rev-vdW-DF2 gives C2H4 adsorbed on the clean Ru(0001) surface (molecular adsorbate, areal density 0.99 nm⁻²) a length of the shortest adsorbate-to-surface C-Ru bond of 2.19 angstrom.